Calculated properties

At the rev-vdW-DF2 on r2SCAN+rVV10 geometries level, single Ir atom on freestanding pristine monolayer HfS2 in the 1T phase (remark: not checked against measurements; may not be converged) shows a through-plane migration barrier across the sheet from the landing site of 1.95 eV. At the r2SCAN+rVV10 on rescaled PBEsol geometries level, a NiSi2(110) slab (fluorite structure, unreconstructed, terrace ending in a whole Si-Ni-Si layer, vicinal to (111), second lowest-energy edge termination in PBEsol at midway chemical potentials, whose least coordinated atom is Ni with 4 neighbours, with 1 fewer Si atom per period than the crystal and its terraces would have) (remark: not checked against measurements) shows a γ_surf (chemical potentials midway between the pure elements' limits) of 2.12 J/m^2. At the HSE06 on r2SCAN geometries level, a Ga atom (neighbours O at 1.86, 1.87, 1.88 and 1.92 Å; nearest metal Ga at 2.87 Å; 2.36 Å from the defect) at an O vacancy holding two H (charge +1; as one H on metal and a hydroxyl; the missing O was bonded to 3 Ga; nearest metals Ga at 2.0 Å, Ga at 2.2 Å, Ga at 2.6 Å, Ga at 2.7 Å and Ga at 2.9 Å) in a-Ga2O3 (remark: not checked against measurements; a learned potential made the glass; this method's Ga and In couplings were 30 to 70% too small in two measured radicals; the isotropic part lacks core polarization; this form is never the stable one in HSE06) shows an isotropic component of the ⁶⁹Ga hyperfine coupling tensor of 188 MHz, a ⁶⁹Ga principal HFCC (smallest in magnitude) of 176 MHz, an intermediate-magnitude principal component of the gallium-69 hyperfine interaction of 180 MHz and a largest-magnitude principal value of the ⁶⁹Ga hyperfine tensor of 208 MHz. At the r2SCAN on r2SCAN+rVV10 geometries level, a surface O atom (bonded to H and 2 Al, and to Hf of the adsorbate; donating 2 H bonds to O; level with the adsorbate-free surface's top heavy atom; O-Al 1.86 to 2.09 Å, O-adsorbate Hf 2.25 Å) beside the adsorbed product of the step O-H* + HfI4 → O-HfI3* + HI on hydroxylated α-Al2O3(0001), with 15.3 bridging OH per nm² (coverage 0.73 per nm²) (remark: the product may have lower forms) shows a Bader atomic charge q(O) in the electronic ground state of -1.50 e and a Bader charge of O with the core hole (hole charge included) of -1.11 e. According to CCSD(T)//ωB97X-D3(BJ), the gas-phase dissociative ionization e⁻ + VI → V⁺ + I + 2 e⁻ (remark: not checked against measurements; includes a large, rough spin-orbit shift) has a thermochemical threshold at 0 K of 9.65 eV. According to r2SCAN+rVV10, Si(nPr)(OMe)3 adsorbed on bare β-Mo2N(001) (adsorbed without dissociation, 0.69/nm²) (remark: the surface is metastable, as it has a lower form) has an adsorbate net charge from Bader analysis of 0.02 e and a work function change upon adsorption of -0.90 eV. At the ωB97M-V//ωB97X-D3(BJ) level, the IrH⁻ + CO⁺ ion-pair channel of gas-phase IrH(CO) under electron impact (remark: not checked against measurements) shows a thermochemical threshold at 0 K of 15.16 eV. According to r2SCAN, an interstitial oxygen atom (O_i) in Al2Au [Fm-3m, cubic] (most stable position, O coordination: 2 Al) (remark: rough, from a coarse k-mesh) has a trace of the relaxation volume tensor of 11.5 Å3. According to transition-state theory on r2SCAN+rVV10, the reaction Si-N + NH3 → Si-NH2 + H-N of one molecule with one Si-N bond in Si3N4 (amorphous) (one bond chosen for a low-lying TS, d(Si–N) = 1.8 Å, ∠Si–N–Si = 114° and 115° from this bond, 4 N on the attacked Si, 3 Si on the leaving N) (remark: not checked against measurements; a learned potential made the glass; other bonds change too; may be several orders of magnitude too high; the attacked bond doesn't fully break; no tunnelling or back reaction) has a log₁₀ k_eff (effective rate per bond in s⁻¹, equilibrium with 1 bar gas, 25 °C) of -13.8. According to PBE0-D3(BJ)/SMD//B3LYP-D4, HF-mediated Y–O bond scission in the Y2O3 model cluster YCl2(H2O)-OY(OH)2(H2O) in water (3 additional explicit waters, etchant concentration 1 mol/L, via initial coordination of the entering group to the metal) (remark: this method missed its lab check; includes the metal's uptake of water; the metal may hold too few waters; forms with a further bridge, which can be much lower, were left out) has a free energy of the product complex with respect to the isolated reactants at 25 °C of -87.7 kJ mol⁻¹. According to r2SCAN, a Ga atom (with a share of the trapped electrons; neighbours O at 1.85, 1.87 and 1.90 Å; nearest metal In at 2.65 Å; 1.79 Å from the defect) at an O vacancy (charge 0; the missing O was bonded to 3 In and 1 Ga; nearest metals In at 1.7 Å, Ga at 1.8 Å, In at 2.4 Å, In at 2.6 Å and Zn at 3.3 Å) in amorphous InGaZnO4 of low density (5.53 g/cm³) (remark: not checked against measurements; a learned potential made the glass; with the core hole its sign may differ) has an initial-state ΔBE(Ga 1s) vs. the Ga mean in the defect-free film of -0.05 eV and a Ga 1s BE shift (initial state only, same atom, defective minus pristine) of 0.20 eV. At the transition-state theory with Eckart tunneling on ωB97M-V//ωB97X-D3(BJ) level, the reaction of MoO2Cl2 with H2O2 to form MoO2(OOH)Cl and HCl in the gas phase (remark: this method missed its lab check on rates) shows a log10 of the per-collision reaction probability at 100 °C in the high-pressure limit of -11.6, a log10 of the per-collision reaction probability at 200 °C in the high-pressure limit of -10.3, a log10 of the per-collision reaction probability at 300 °C in the high-pressure limit of -9.4 and a log10 of the per-collision reaction probability at 400 °C in the high-pressure limit of -8.8. At the r2SCAN + harmonic transition-state theory level, an N dangling bond bonded to three Ga, close to the interface of Si3N4 on polar GaN faces (1.0 Å into the GaN from interface 2, the N face, (000-1), of GaN against Si3N4, total charge 0, reaction: among the atoms of N• + H2, a step that breaks N-Si and forms N-H and Si-N) (remark: one path at one site in one model; a more direct path may be much lower; only H's modes are counted; no tunnelling; not checked against measurements) shows a forward-rate isotope ratio, H over D, at T = 125 °C of 1.3 and a forward-rate isotope ratio, H over D, at T = 400 °C of 1.4. At the PBEsol on r2SCAN geometries level, Cd on B's site at the coherent twin boundary on (111) in BN [F-43m, cubic] (rotation-type twin, total supercell charge -1) (remark: not checked against measurements) shows a dopant segregation energy at the site closest to the fault plane, taken from the side of the polar fault with the lower dopant energy, negative values meaning segregation is favored of -0.201 eV and a dopant segregation energy at the most favorable site near the fault, taken from the side of the polar fault with the lower dopant energy, negative values meaning segregation is favored of -0.276 eV. According to r2SCAN-D4//ωB97X-D3(BJ), the product complex of the gas-phase reaction Si(CH3)2(N(CH3)2)2 + HOSiH2OSiH2OH → Si(CH3)2(N(CH3)2)(OSiH2OSiH2OH) + HN(CH3)2 (singlet; path: proton relay through the neighboring OH; second reactant: a molecular model of a pair of neighbouring silanols; surface modeled: silica) (remark: not checked against measurements) has a 298 K enthalpy referenced to the isolated reactants of -126.3 kJ mol⁻¹. According to r2SCAN-D4//ωB97X-D3(BJ), the TeOCl + O⁻ channel of DEA to gaseous TeO2Cl (remark: not checked against measurements) has a thermochemical threshold at 0 K of 1.05 eV. According to HSE06+D3(BJ), an S vacancy with added 2 F near the interface of amorphous SiO2 on monolayer MoS2 (1.5 Å from interface 1, on the MoS2 monolayer side) (remark: one site in one model; includes a wider rearrangement of the stack; a broken-symmetry spin state; the defect moves or rebonds away from this site; not checked against measurements) has a binding energy (positive if bound) relative to 2 separate atoms of interstitial F 0.3 Å into the amorphous SiO2 (Fermi level at the CBM of monolayer MoS2) of -0.15 eV. At the r2SCAN-D4//ωB97X-D3(BJ) level, the gas-phase dissociative electron attachment e⁻ + GaF2Br → GaF2⁻ + Br (remark: not checked against measurements) shows a thermochemical threshold at 0 K of 0.78 eV. At the RPBE//rev-vdW-DF2 level, the reaction 7 CoSi(s) + Co(iPr-dad)2(g) → 4 Co2Si(s) + Si3N4(s) + 8 C(s) + 8 CH4(g) (iPr-dad: 1,4-diisopropyl-1,4-diazabutadiene) (remark: this method missed its lab check, putting depositions too far uphill) shows a reaction energy from total electronic energies of -9.34 eV, a reaction free energy at 200 °C with each gas at 1 bar of -14.06 eV, a reaction free energy at 300 °C with each gas at 1 bar of -14.90 eV and a reaction free energy at 400 °C with each gas at 1 bar of -15.73 eV. At the ωB97M-V//r2SCAN+rVV10 level, the reaction Zn(C2H5)2(g) + H* → ZnC2H5* + C2H6(g) (exchange with a surface group; the molecule's C atom bonds to the surface group's H atom, and the rest of the molecule stays on the surface) at a surface P atom on H-covered InP(001)-2×2 (one H on each dimer, 1.39 nm² cell) (remark: not checked against measurements) shows a barrier height referenced to the adsorbed state of 1.34 eV, an energy of the transition state above the separated reactants of 0.55 eV, a reverse barrier from the adsorbed products of 2.17 eV and an overall kinetic barrier for reaction and desorption (largest cumulative climb between any state and a later one) of 1.34 eV. According to DD-r2SCAN, As on N's site in wurtzite GaN [P63mc] (in its lowest form at each charge) (remark: not checked against measurements) has a relaxation volume at charge +1, Fermi level at the top of the valence band of 16.9 Å3, a charge-state +1 relaxation volume, Fermi level pinned to the conduction band edge of 22.9 Å3, a sensitivity of the defect formation energy to biaxial tensile strain in the (001) plane, charge state +1, electron chemical potential at the VBM of -312 meV/%, a strain sensitivity of the defect formation energy under [100] uniaxial tensile stress, signed minimum over orientations (q = +1, Fermi level at VBM) of -129 meV/% and a strain coefficient of the formation energy (tension positive) for uniaxial loading along [100] with free lateral relaxation, most positive over orientations, charge +1, Fermi level at E_V of -56 meV/%. At the DLPNO-CCSD(T)/CBS//B3LYP-D4 plus ωB97M-V/SMD solvation level, the aqueous GeH3-H + HF reaction (Ge-H cleavage) (3 additional explicit water molecules, 1 M etchant, associative pathway, not the lowest path found) (remark: this method missed its lab check; ωB97M-V's barriers for Ge and SiGe are far above those from measured etch rates) shows a ΔG‡ at 25 °C (maximum rise in G from the reactants or any prior minimum) of 164.8 kJ mol⁻¹. According to HSE06, N_O in amorphous In-Zn oxide (In:Zn = 1:5) (3-site average, replaced O surrounded by 1 In and 3 Zn) (remark: a learned potential made the glass; not checked against measurements, and a related check on crystals missed; the RPA puts such levels lower in energy) has a (+1/-1) CTL below the CBM of 0.72 eV. At the B2GP-PLYP-D3(BJ)//ωB97X-D3(BJ) level, the gas-phase reaction e + SiFBrI → SiFBr + I⁺ + 2e (remark: not checked against measurements) shows a thermochemical threshold at 0 K of 11.64 eV.